Computed values

| Compound | Symmetry | System | Functional | Remark | Result |
|---|---|---|---|---|---|
| trigonal LiMnAlF₆ | P321 | temperature: 300 | Boltzmann equation in r²SCAN+U | without scattering by spins | mean phonon thermal conductivity κph at 300 K calculated using r2SCAN with a Hubbard U correction 3.00 W/m-K; lattice thermal conductivity along the least conductive direction at 300 K (BTE, r2SCAN+U) 2.88 W/m-K; r2SCAN+U Boltzmann-transport phonon thermal conductivity anisotropy factor (highest/lowest direction) at T = 300 K 1.11 |
| rhombohedral MgMnAl₂O₆ | R3 | temperature: 300 | Boltzmann equation in r²SCAN+U | without scattering by spins | mean phonon thermal conductivity κph at 300 K calculated using r2SCAN with a Hubbard U correction 23.7 W/m-K; lattice thermal conductivity along the least conductive direction at 300 K (BTE, r2SCAN+U) 22.12 W/m-K; r2SCAN+U Boltzmann-transport phonon thermal conductivity anisotropy factor (highest/lowest direction) at T = 300 K 1.21 |
| BiMnTiO5 | Pbam | temperature: 300 | Boltzmann equation in r²SCAN+U | without scattering by spins | mean phonon thermal conductivity κph at 300 K calculated using r2SCAN with a Hubbard U correction 2.71 W/m-K; lattice thermal conductivity along the least conductive direction at 300 K (BTE, r2SCAN+U) 2.29 W/m-K; r2SCAN+U Boltzmann-transport phonon thermal conductivity anisotropy factor (highest/lowest direction) at T = 300 K 1.38 |
| rhombohedral Mg₂Ni₃O₈ | R3̄m | temperature: 300 | Boltzmann equation in r²SCAN+U | - | mean phonon thermal conductivity κph at 300 K calculated using r2SCAN with a Hubbard U correction 33.6 W/m-K; lattice thermal conductivity along the least conductive direction at 300 K (BTE, r2SCAN+U) 12.18 W/m-K; r2SCAN+U Boltzmann-transport phonon thermal conductivity anisotropy factor (highest/lowest direction) at T = 300 K 3.63; r2SCAN+U BTE mode-averaged phonon linewidth normalized by frequency at 300 K 0.54 %; wave-like tunneling fraction of the lattice thermal conductivity at 300 K from the Boltzmann transport equation with r2SCAN+U 0.81 % |
| FeF4 | Fdd2 | temperature: 300 | Boltzmann equation in r²SCAN+U | without scattering by spins | mean phonon thermal conductivity κph at 300 K calculated using r2SCAN with a Hubbard U correction 2.79 W/m-K; lattice thermal conductivity along the least conductive direction at 300 K (BTE, r2SCAN+U) 1.79 W/m-K; r2SCAN+U Boltzmann-transport phonon thermal conductivity anisotropy factor (highest/lowest direction) at T = 300 K 1.97 |
| orthorhombic BiMnSnO₅ | Pbam | temperature: 300 | Boltzmann equation in r²SCAN+U | without scattering by spins | mean phonon thermal conductivity κph at 300 K calculated using r2SCAN with a Hubbard U correction 2.72 W/m-K; lattice thermal conductivity along the least conductive direction at 300 K (BTE, r2SCAN+U) 2.21 W/m-K; r2SCAN+U Boltzmann-transport phonon thermal conductivity anisotropy factor (highest/lowest direction) at T = 300 K 1.40 |
| rhombohedral NiGe(BO₃)₂ | R3̄ | temperature: 300 | Boltzmann equation in r²SCAN+U | without scattering by spins | mean phonon thermal conductivity κph at 300 K calculated using r2SCAN with a Hubbard U correction 21.2 W/m-K; lattice thermal conductivity along the least conductive direction at 300 K (BTE, r2SCAN+U) 17.09 W/m-K; r2SCAN+U Boltzmann-transport phonon thermal conductivity anisotropy factor (highest/lowest direction) at T = 300 K 1.36 |
| Zn3MoO4 | P42/mmc | temperature: 300 | Boltzmann equation in r²SCAN+U | without scattering by spins | mean phonon thermal conductivity κph at 300 K calculated using r2SCAN with a Hubbard U correction 21.8 W/m-K; lattice thermal conductivity along the least conductive direction at 300 K (BTE, r2SCAN+U) 19.25 W/m-K; r2SCAN+U Boltzmann-transport phonon thermal conductivity anisotropy factor (highest/lowest direction) at T = 300 K 1.20 |
| monoclinic La₂Cu₂O₅ | C2/c | temperature: 300 | Boltzmann equation in r²SCAN+U | without scattering by spins | mean phonon thermal conductivity κph at 300 K calculated using r2SCAN with a Hubbard U correction 1.85 W/m-K |
| tetragonal MgVO₂ | P4/mmm | temperature: 300 | Boltzmann equation in r²SCAN+U | without scattering by spins | mean phonon thermal conductivity κph at 300 K calculated using r2SCAN with a Hubbard U correction 41.0 W/m-K; lattice thermal conductivity along the least conductive direction at 300 K (BTE, r2SCAN+U) 35.75 W/m-K; r2SCAN+U Boltzmann-transport phonon thermal conductivity anisotropy factor (highest/lowest direction) at T = 300 K 1.22 |
| rhombohedral NiMnF₆ | R3̄ | temperature: 300 | Boltzmann equation in r²SCAN+U | without scattering by spins | mean phonon thermal conductivity κph at 300 K calculated using r2SCAN with a Hubbard U correction 9.70 W/m-K; lattice thermal conductivity along the least conductive direction at 300 K (BTE, r2SCAN+U) 8.48 W/m-K; r2SCAN+U Boltzmann-transport phonon thermal conductivity anisotropy factor (highest/lowest direction) at T = 300 K 1.42 |
| Ba7Ca2Mn5O20 | C2 | temperature: 300 | Boltzmann equation in r²SCAN+U | without scattering by spins | mean phonon thermal conductivity κph at 300 K calculated using r2SCAN with a Hubbard U correction 0.81 W/m-K; lattice thermal conductivity along the least conductive direction at 300 K (BTE, r2SCAN+U) 0.65 W/m-K; r2SCAN+U Boltzmann-transport phonon thermal conductivity anisotropy factor (highest/lowest direction) at T = 300 K 1.40 |